PBEsol gives Si substituting for Mo at the asymmetric 60° grain boundary (-9 3 4)/(-5 -1 20) in C11b MoSi2 (lowest arrangement found, 3.32 antisite atoms per nm²) (remark: not checked against measurements; a lower structure may exist) a total segregation energy divided by the number of antisite atoms (from substitutional sites in bulk MoSi₂, negative if bound) of -3.38 eV.

ωB97M-V//ωB97X-D3(BJ) predicts that the gas-phase dissociation TiCpBr⁺ → TiCp⁺ + Br (remark: not checked against measurements) has a dissociation energy D_0 of 3.40 eV.

B2GP-PLYP-D3(BJ)//ωB97X-D3(BJ) gives gaseous Zr(SiCl3)Cl3 (name: trichloro(trichlorosilyl)zirconium) (remark: not checked against measurements) a vertical ionisation energy (VIE) of 9.69 eV, an adiabatic ionisation energy to the rearranged cation of 8.84 eV, an electron affinity (vertical) of 1.78 eV, an EA (adiabatic) of 2.30 eV and an anion vertical detachment energy of 2.71 eV.

r2SCAN+rVV10 predicts that tetrakis(dimethylamido)hafnium adsorbed on a full inhibitor layer of acetic acid (bound by AcOH + OH* → C2H3O2* + H2O; 4.1 per nm²) on OH-terminated amorphous TiO₂ (4.1 OH nm⁻²) (1.46 nm² cell) (remark: not checked against measurements; one patch of a glass that a learned potential made) has a non-dissociative adsorption energy (negative if bound) of -0.95 eV.

r2SCAN+rVV10 gives one Rh atom on free-standing monolayer h-BN with a divacancy (where it lands) a Rh Bader charge of 0.31 e, a Hirshfeld-partitioned spin magnetization on Rh of 0.64 μ_B, a total magnetic moment of 1 μ_B, a nearest-neighbor Rh–N distance of 1.97 Å and a nearest-neighbor Rh–B distance of 2.13 Å.

HSE06 on r2SCAN+rVV10 geometries predicts that polar orthorhombic (Pca21) HfO₂ with N on 6.25% of the anion sites and compensating vacancies on 3.12% of the O sites (stress-free, Hf32O58N4 cell, uniform polarization reversal with oxygen crossing the cation planes, through Pbcm) has a computed energy band gap (at the transition state) of 4.2 eV.

r2SCAN predicts that an O atom (bonded to 2 Ga and 1 Zn; 2.86 Å from the defect) at an O vacancy holding one H (charge +1; as H on metal; the missing O was bonded to 2 In and 2 Zn; nearest metals Zn at 1.8 Å, Zn at 1.8 Å, In at 2.6 Å, In at 2.7 Å and Ga at 2.8 Å) in a-InGaZnO₄ cooled at a rate of 270 × 10¹² K/s (remark: such values missed their lab check; a learned potential made the glass) has an oxygen-17 quadrupolar coupling C_Q of 4.64 MHz and an electric field gradient asymmetry parameter of 0.30.

r2SCAN+rVV10 gives free-OH-terminated a-SiO₂ with 4.1 HCl/nm² adsorbed (rearranged structure) (1.45 nm² cell) (remark: a rebuilt layer, which a real surface needn't reach; from a provisional projection; one patch of a glass that a learned potential made) an ICOHP(H-O), mean for added H bonded to 1 O of -9.20 eV and an average H–O ICOBI of added H atoms coordinated to 1 O of 0.76.

PBEsol on r2SCAN+rVV10 geometries predicts that Ba in place of Pb at the 180° domain wall on (100) in tetragonal PbTiO3 (with a and b clamped to SrTiO3, charge 0, defect at (0, 0, 0) of the non-polar parent's cell, one defect per 65 Å² of wall) (remark: not checked against measurements) has an E_bind (defect–wall, positive when attractive) of 0.152 eV and an absolute value of the defect energy difference between the two domains of 0.001 eV.

r2SCAN+rVV10 gives the reaction [C6H6N]* + Hf(MeCp)2Me(OMe) → Me* + [C6H6N]Hf(MeCp)2(OMe) (Hf(MeCp)2Me(OMe) = methoxo(methyl)bis(methylcyclopentadienyl)hafnium) at a full inhibitor layer of aniline (bound by aniline → C6H6N* + ½ H2; 5.4 per nm²), less one molecule per cell, on bare copper(111) (1.48 nm² cell) (remark: not checked against measurements; a surface atom is drawn up, over an unknown barrier; the separated products may be too high) a net reaction energy with reactants and products at infinite separation of 1.95 eV.

r2SCAN-D4//ωB97X-D3(BJ) predicts that the gas-phase dissociation ZnEt(NHMe) → ZnEt + NHMe (remark: not checked against measurements) has a bond dissociation energy D_0 of 2.96 eV.

RPBE//rev-vdW-DF2 predicts that the conversion of Al(N(CH₃)₂)3* and CoCl₂* into Al(N(CH₃)₂)3Cl* and CoCl* on aluminum/cobalt-terminated CoAl(110) (remark: this method puts whole depositions too far uphill; the program warned about an electronic state) has a reaction energy at infinite separation of the adsorbed species of 0.12 eV.

transition-state theory on ωB97M-V//r2SCAN+rVV10 gives the reaction [C4H9S]* + HfI4 → I* + [C4H9S]HfI3 at a full inhibitor layer of butanethiol (bound by BuSH + OH* → C4H9S* + H2O; 3.3 per nm²) on amorphous HfO2 with 6.7 OH per nm² (1.19 nm² cell, gas at 10 Pa) (remark: not checked against measurements; in the adsorbed product the ligand only bridges to the surface; one patch of a glass that a learned potential made; with estimated vibrations) a −kB d ln k_des/d(1/T) of the gaseous product at 250 °C of 1.11 eV and a log10 of the first-order rate constant for desorption of the gaseous product in s⁻¹ at 250 °C of 9.9.

ωB97M-V//ωB97X-D3(BJ) predicts that gaseous SnMeBr2 (name: dibromo(methyl)tin) (remark: not checked against measurements) has a vertical ionisation energy (VIE) of 8.49 eV, an adiabatic ionization energy of 7.58 eV, an electron affinity (vertical) of 2.46 eV, an EA (adiabatic) of 3.18 eV and an anion vertical detachment energy of 3.60 eV.

PBEsol + Boltzmann transport with a constant relaxation time gives orthorhombic Bi₂Zr (space group Pnnm) (r2SCAN structure, axes c < a < b) (remark: the same calculation in r2SCAN missed its lab check on Hall coefficients for a constant mean free path; without dispersion, so weakly bound layers or chains may lie too far apart; the mean Hall coefficient's sign depends on the scattering that is assumed; so anisotropic that a polycrystal's value can lie far from the mean) an ordinary RH at 295 K (H ∥ a, low-field limit, negative if electron-like) of -4.62 ×10⁻¹⁰ m³/C, an initial slope dρ_H/dB of the ordinary Hall resistivity for B ∥ b at 295 K (negative if electron-like) of -24.6 ×10⁻¹⁰ m³/C, an ordinary Hall resistivity per unit field ρH/B at 295 K for weak B along c (negative for electron-like conduction) of -34.2 ×10⁻¹⁰ m³/C and a directional mean of the ordinary Hall coefficient for ωcτ ≪ 1 at 295 K (RH < 0 for electrons) of -21.2 ×10⁻¹⁰ m³/C.

transition-state theory on HSE06-D3(BJ)//r2SCAN+rVV10 predicts that the reaction [C2H5O]* + HfCl4 → Cl* + [C2H5O]HfCl3 at a full inhibitor layer of ethanol (bound by EtOH + OH* → C2H5O* + H2O; 5.4 per nm²) on OH-terminated amorphous Al₂O₃ (7.2 OH nm⁻²) (1.11 nm² cell, gas at 10 Pa) (remark: not checked against measurements; from a constrained structure, not a true saddle; one patch of a glass that a learned potential made; the slab has a lower form; with estimated vibrations) has an Arrhenius activation energy at 250 °C, relative to the adsorbed state of 0.53 eV, a log k (base 10, k in s⁻¹) for the surface reaction from the adsorbed state at 250 °C of 8.0 and a log10 of the reaction probability at 250 °C of -0.3.